| Crystal | Case | Method | Remark | Result |
|---|---|---|---|---|
| dimerized Ge(100)-(2×1) with one terminal Ge-H bond per dimer atom | etch step (*Ge)2(*GeH)GeH + HF(g) → (*Ge)2GeHF + *GeH2 (HF breaking the Ge-Ge dimer bond), cell area 1.28 nm² | transition-state theory on HSE06-D3(BJ)//r2SCAN+rVV10 with a ωB97M-V cluster correction | r2SCAN+rVV10 missed its lab check on barriers | log10 of the rate constant in s⁻¹ for passage from the adsorbed state through the TS at 25 °C -13.8; log10 of the rate constant in s⁻¹ for passage from the adsorbed state through the TS at 250 °C -2.6 |
| clean Pt(111) | reaction CCTBA → CO* + C11H10Co2O5* (dissociative adsorption), 1.07 nm² supercell | transition-state theory on r2SCAN+rVV10 | this method missed its lab check on barriers; its electronic state is in doubt | common logarithm of the rate constant in s⁻¹ for the adsorbed reactant to cross the barrier at 100 °C 9.8; common logarithm of the rate constant in s⁻¹ for the adsorbed reactant to cross the barrier at 200 °C 10.5; common logarithm of the rate constant in s⁻¹ for the adsorbed reactant to cross the barrier at 300 °C 11.0; common logarithm of the rate constant in s⁻¹ for the adsorbed reactant to cross the barrier at 400 °C 11.3 |
| amorphous Al2O3 with 7.2 F/nm² | ligand transfer F* + AlCl2(CH3) → Cl* + AlFCl(CH3), which hands Cl to a top Al atom (originally bonded to 2 O and 2 F), 1.11 nm² supercell | transition-state theory on rev-vdW-DF2//r2SCAN+rVV10 | r2SCAN+rVV10 missed its lab check on barriers; a higher saddle may lie on the way; one patch of a glass that a learned potential made; the products lie above the transition state; the surface is metastable, as it has a lower form | lg(k/s⁻¹) at 150 °C, reactant already adsorbed 5.6; lg(k/s⁻¹) at 250 °C, reactant already adsorbed 6.9; lg(k/s⁻¹) at 350 °C, reactant already adsorbed 7.8 |
| hydroxylated m-HfO2(-111) (2.3 terminal OH, 2.3 bridging OH and 2.3 H2O nm⁻²) | reaction O-H* + BCl3 → O-BCl2* + HCl (first ligand exchange), cell area 1.31 nm² | transition-state theory on r2SCAN+rVV10 | this method missed its lab check on barriers; a lower path may exist; other bonds change too | lg(k/s⁻¹) for passage over the barrier from the adsorbed state at 100 °C -1.8; lg(k/s⁻¹) for passage over the barrier from the adsorbed state at 200 °C 1.5; lg(k/s⁻¹) for passage over the barrier from the adsorbed state at 300 °C 3.6; lg(k/s⁻¹) for passage over the barrier from the adsorbed state at 400 °C 5.0 |
| OH-terminated α-cristobalite SiO2(101) with 4.9 OH nm⁻² as single silanols | reaction O-BCl(OH)* + H2O → O-B(OH)2* + HCl (co-reactant's ligand exchange; following O-H* + BCl3 → O-BCl2* + HCl and then O-BCl2* + H2O → O-BCl(OH)* + HCl; the grafted B is bonded to one O of the surface), cell area 1.63 nm² | transition-state theory on rev-vdW-DF2//r2SCAN+rVV10 | r2SCAN+rVV10 missed its lab check on barriers | lg(k/s⁻¹) for passage over the barrier from the adsorbed state at 400 °C 10.1 |
| otherwise H-terminated Si(111) | reaction Si3H8(g) → Si2H5* + SiH3* (dissociative adsorption) at two neighbouring top atoms (bare Si and bare Si), 1.15 nm² supercell | transition-state theory on HSE06-D3(BJ)//r2SCAN+rVV10 | r2SCAN+rVV10 missed its lab check on barriers; a lower path may exist | common logarithm of the rate constant in s⁻¹ for the adsorbed reactant to cross the barrier at 800 °C 10.0; common logarithm of the rate constant in s⁻¹ for the adsorbed reactant to cross the barrier at 1000 °C 10.5 |
| Ru(10-10) + 1.1 Cl nm⁻² (terrace) | etch step *RuO2Cl + *Cl → RuO2Cl2(g) (the Ru is an adatom, and takes Cl from the terrace), 0.92 nm² supercell | transition-state theory on r2SCAN+rVV10 | not checked against measurements; r2SCAN+rVV10's magnetism here may be an artefact; the products lie above the transition state | log10 of the rate constant for crossing the barrier (in s⁻¹) at 25 °C 3.4; log10 of the rate constant for crossing the barrier (in s⁻¹) at 250 °C 7.4; log10 of the rate constant for crossing the barrier (in s⁻¹) at 600 °C 9.5 |
| non-crystalline Si2N2O with functional groups at areal densities of 1.7 nm⁻² (NH2), 3.4 nm⁻² (OH) and 3.4 nm⁻² (NH) | etch step (*N)(*O)2Si(OH) + H2O(g) + H2O(g) → (*N)(*O)Si(OH)2 + *OH + H2O(g) (H2O breaking the Si-O back bond, with a second H2O as the proton's relay), Si site, reactant r(Si-O) = 1.62, 1.63, 1.63 Å and r(Si-N) = 1.71 Å, rupture of the 1.63 Å bond, A_cell = 1.18 nm² | transition-state theory on RPBE//r2SCAN+rVV10 | r2SCAN+rVV10 missed its lab check on barriers; its edge-sharing tetrahedra may be unusually reactive; one patch of a glass that a learned potential made; one site of one small amorphous model; the surface is metastable, as it has a lower form; this method's largest rise lies between other states | log10 of the rate constant in s⁻¹ for passage from the adsorbed state through the TS at 25 °C -9.9; log10 of the rate constant in s⁻¹ for passage from the adsorbed state through the TS at 250 °C -0.9; log10 of the rate constant in s⁻¹ for passage from the adsorbed state through the TS at 600 °C 3.8 |